Calculated properties

[r2SCAN+rVV10] clean W(110) surface, reaction MoO2Cl2 → MoOCl2* + O* at a full inhibitor layer of butanethiol (bound by BuSH → C4H9S* + ½ H2; 6.1 per nm²), less one molecule per cell,, 1.48 nm² of surface per supercell (remark: not checked against measurements; the reference layer relaxed to a lower form; the top may be a constrained point on the way into the layer): TS energy relative to separated reactants = -0.95 eV, inhibitor-induced shift in transition-state energy (inhibited minus uninhibited surface, each at its best site) = 4.08 eV
[optB88-vdW//r2SCAN+rVV10] a-HfO2 with a surface OH coverage of 6.7 per nm², reaction O-H* + Hf(NO3)4 → O-Hf(NO3)3* + HNO3 at a full inhibitor layer of (dimethylamino)trimethylsilane (bound by SiMe3(NMe2) + H* → SiC3H9* + C2H7N; 2.5 per nm²), 1.19 nm² of surface per supercell (remark: not checked against measurements; from a constrained structure, not a true saddle; one patch of a glass that a learned potential made): TS energy relative to separated reactants = 0.17 eV, reaction barrier from the adsorbed state = 1.03 eV, inhibitor-induced shift in transition-state energy (inhibited minus uninhibited surface, each at its best site) = 1.70 eV
[rev-vdW-DF2//r2SCAN+rVV10] clean Ru(0001) surface, reaction [C4H7O]* + MoO2Cl2 → Cl* + [C4H7O]MoO2Cl* at a full inhibitor layer of butanal (bound by butanal → C4H7O* + ½ H2; 3.8 per nm²), 1.57 nm² of surface per supercell (remark: not checked against measurements; from a constrained structure, not a true saddle): TS energy relative to separated reactants = -1.49 eV
[ωB97M-V//r2SCAN+rVV10] methylated amorphous SiO2 (a model of SiOCH), with 2.8 Si-CH3 and 1.4 OH per nm², reaction O-H* + Ni(dmap)2 → O-Ni(dmap)* + Hdmap (Ni(dmap)2 = bis(1-dimethylamino-2-propoxo)nickel) at a full inhibitor layer of (dimethylamino)trimethylsilane (bound by SiMe3(NMe2) + H* → SiC3H9* + C2H7N; 0.7 per nm²), 1.45 nm² cell (remark: not checked against measurements; an unconfirmed saddle; one patch of a glass that a learned potential made; the slab may have a lower form): TS energy relative to separated reactants = -0.39 eV, reaction barrier from the adsorbed state = 0.62 eV, inhibitor-induced shift in transition-state energy (inhibited minus uninhibited surface, each at its best site) = 0.67 eV
[optB88-vdW//r2SCAN+rVV10] TiN(100) (clean surface), reaction RuCpEt(CO)2 → Ru(C5H5)Et(CO)* + CO* (RuCpEt(CO)2 = dicarbonyl(cyclopentadienyl)(ethyl)ruthenium) at a full inhibitor layer of butanethiol (bound by BuSH → C4H9S* + ½ H2; 5.6 per nm²), less one molecule per cell,, 1.78 nm² of surface per supercell (remark: not checked against measurements; a higher saddle may lie on the way; a spectator ligand has slipped on or left its metal; an unconfirmed saddle; the inhibitors move aside, over an unknown barrier; the reference layer relaxed to a lower form): TS energy relative to separated reactants = 2.32 eV, inhibitor-induced shift in transition-state energy (inhibited minus uninhibited surface, each at its best site) = 2.82 eV
[ωB97M-V//r2SCAN+rVV10] bare amorphous Al2O3, reaction Ru(EtCp)2 → Ru(EtCp)* + EtCp* (Ru(EtCp)2 = bis(ethylcyclopentadienyl)ruthenium) at a full inhibitor layer of aniline (bound by aniline → C6H6N* + H*; 2.7 per nm²), less one molecule per cell,, 1.11 nm² cell (remark: not checked against measurements; an unconfirmed saddle; one patch of a glass that a learned potential made): TS energy relative to separated reactants = 2.85 eV, inhibitor-induced shift in transition-state energy (inhibited minus uninhibited surface, each at its best site) = 2.16 eV
[rev-vdW-DF2//r2SCAN+rVV10] clean Cu(111) surface, reaction [C6H6N]* + RuCpEt(CO)2 → Et* + [C6H6N]Ru(C5H5)(CO)2 (RuCpEt(CO)2 = dicarbonyl(cyclopentadienyl)(ethyl)ruthenium) at a full inhibitor layer of aniline (bound by aniline → C6H6N* + ½ H2; 5.4 per nm²), 1.48 nm² of surface per supercell (remark: not checked against measurements; a surface atom is drawn up, over an unknown barrier; an inhibitor lifts off the surface, over an unknown barrier; from a constrained structure, not a true saddle): TS energy relative to separated reactants = 2.86 eV, reaction barrier from the adsorbed state = 3.29 eV
[HSE06-D3(BJ)//r2SCAN+rVV10] β-Si3N4(0001) with 6.0 Si-H and 6.0 NH per nm², reaction Si-H* + MoCl5 → Si-MoCl4* + HCl, 1.50 nm² cell (remark: r2SCAN+rVV10 missed its lab check on barriers; an approximate top, which may be no true saddle): TS energy relative to separated reactants = 0.21 eV
[HSE06-D3(BJ)//r2SCAN+rVV10] wurtzite ZnO(0001) surface hydroxylated with 5.6 OH/nm² at bridging sites, reaction Ru(dmbd)(CO)3 → Ru(dmbd)(CO)2* + CO (Ru(dmbd)(CO)3 = tricarbonyl(2,3-dimethylbutadiene)ruthenium), 1.08 nm² of surface per supercell (remark: r2SCAN+rVV10 missed its lab check on barriers; the polar slab has an unscreened field): TS energy relative to separated reactants = 0.68 eV
[r2SCAN+rVV10] clean Pt(111) surface, reaction HfCl4 → HfCl3* + Cl* at a full inhibitor layer of butylphosphonic acid (bound by BuPO3H2 → PC4H10O3* + ½ H2; 4.8 per nm²), 1.67 nm² of surface per supercell (remark: not checked against measurements; from a constrained structure, not a true saddle; the inhibitors move aside, over an unknown barrier): TS energy relative to separated reactants = 1.05 eV, reaction barrier from the adsorbed state = 2.02 eV, inhibitor-induced shift in transition-state energy (inhibited minus uninhibited surface, each at its best site) = 2.73 eV
[r2SCAN+rVV10] clean NiSi(010) (Pnma setting, b the shortest axis), reaction Hf(NMe2)4 → Hf(NMe2)3* + NMe2* (Hf(NMe2)4 = tetrakis(dimethylamido)hafnium) at a full inhibitor layer of aniline (bound by aniline → C6H6N* + H*; 2.7 per nm²), 1.13 nm² of surface per supercell (remark: not checked against measurements; from a constrained structure, not a true saddle; the slab has a lower form): TS energy relative to separated reactants = 1.67 eV, reaction barrier from the adsorbed state = 2.73 eV, inhibitor-induced shift in transition-state energy (inhibited minus uninhibited surface, each at its best site) = 4.31 eV
[optB88-vdW//r2SCAN+rVV10] clean Co(0001) surface, reaction Ru(PhEt)(Et-chd) → Ru(PhEt)* + Et-chd* (Ru(PhEt)(Et-chd) = (1-ethyl-1,4-cyclohexadiene)(ethylbenzene)ruthenium), 1.47 nm² of surface per supercell (remark: r2SCAN+rVV10 missed its lab check on barriers; from a constrained structure, not a true saddle): TS energy relative to separated reactants = -1.00 eV